Computed values

formula; system; theory; remark; result
W(110)-(2×1)-O (0.5 ML, threefold hollow sites); reaction Mo(CO)6 → Mo(CO)5* + CO*, 1.13 nm² cell; r2SCAN+rVV10; -; "Bader charge of the reacting W atom at the transition state 0.71 e; Bader charge of the reacting Mo atom at the transition state 1.37 e; Bader charge of the reacting C atom at the transition state -0.21 e"
a-HfO2 surface covered with fluorine at 6.7 atoms/nm²; methoxo(methyl)bis(methylcyclopentadienyl)hafnium adsorbed, 1.19 nm² cell; transition-state theory on optB88-vdW//r2SCAN+rVV10; "not checked against measurements; one patch of a glass that a learned potential made; the slab has a lower form"; "Arrhenius activation energy Ea,des for desorption of the intact molecule, T = 250 °C 1.90 eV; log10 of the first-order rate constant for molecular desorption in s⁻¹ at 150 °C -2.1; log10 of the first-order rate constant for molecular desorption in s⁻¹ at 250 °C 2.2; log10 of the first-order rate constant for molecular desorption in s⁻¹ at 350 °C 5.2; log10 of the first-order rate constant for molecular desorption in s⁻¹ at 450 °C 7.3"
hydroxylated monoclinic ZrO2(-111), with 4.5 bridging OH per nm², carrying the product of Ru(dmbd)(CO)3 → Ru(dmbd)(CO)2* + CO; H2 adsorbed, 1.33 nm² cell; ωB97M-V//r2SCAN+rVV10; not checked against measurements; ΔE_ads for the molecularly adsorbed state (negative = stable) -0.22 eV
α-cristobalite SiO2(101) with 4.9 single silanols per nm²; "HfCl4 adsorbed on a full inhibitor layer of (dimethylamino)trimethylsilane (bound by SiMe3(NMe2) + H* → SiC3H9* + C2H7N; 2.5 per nm²), less one molecule per cell,, 1.63 nm² cell"; transition-state theory on optB88-vdW//r2SCAN+rVV10; "not checked against measurements; with estimated vibrations"; "Arrhenius activation energy Ea,des for desorption of the intact molecule, T = 250 °C 1.21 eV; log10 of the first-order rate constant for molecular desorption in s⁻¹ at 150 °C 3.8; log10 of the first-order rate constant for molecular desorption in s⁻¹ at 250 °C 6.5; log10 of the first-order rate constant for molecular desorption in s⁻¹ at 350 °C 8.4"
dimerized Si(100)-(2×1) slab bearing one NH2 per dimer along one side of the row and one H per dimer along the other; "bis(ethylcyclopentadienyl)ruthenium adsorbed on a full inhibitor layer of butanethiol (bound by BuSH + NH2* → C4H9S* + NH3; 3.4 per nm²), less one molecule per cell,, 1.18 nm² cell"; r2SCAN+rVV10; "not checked against measurements; crowded by its periodic images"; ΔE_ads for the molecularly adsorbed state (negative = stable) -1.09 eV
bare Cu(100); "reaction Hf(NMe2)4 → Hf(NMe2)3* + NMe2* (Hf(NMe2)4 = tetrakis(dimethylamido)hafnium) at a full inhibitor layer of butanethiol (bound by BuSH → C4H9S* + ½ H2; 5.9 per nm²), 1.01 nm² cell, gas at 10 Pa"; transition-state theory on r2SCAN+rVV10; "not checked against measurements; a surface atom is drawn up, over an unknown barrier; from a constrained structure, not a true saddle; its electronic state is in doubt; the final products' energy is unknown; with estimated vibrations"; "log10 of the net turnover frequency in s⁻¹ at 150 °C, neglecting competing reactions -48.1; log10 of the net turnover frequency in s⁻¹ at 250 °C, neglecting competing reactions -40.0; log10 of the net turnover frequency in s⁻¹ at 350 °C, neglecting competing reactions -34.4"
amorphous Ta2O5 film surface with an areal OH density of 4.7/nm²; reaction MoCp2H2 → MoH(C5H5)2* + H* (MoCp2H2 = bis(cyclopentadienyl)dihydridomolybdenum), 1.27 nm² cell; rev-vdW-DF2//r2SCAN+rVV10; "not checked against measurements; one patch of a glass that a learned potential made; the slab has a lower form"; adsorbed-product state energy with respect to the isolated reactants -0.09 eV
hydroxylated (0001) surface of wurtzite ZnO with 5.6 bridging OH groups per nm²; "MoO2Cl2 adsorbed on a full inhibitor layer of aniline (bound by aniline + OH* → C6H6N* + H2O; 4.9 per nm²), 1.44 nm² cell"; r2SCAN+rVV10; "not checked against measurements; the polar slab has an unscreened field"; ΔE_ads for the molecularly adsorbed state (negative = stable) -0.38 eV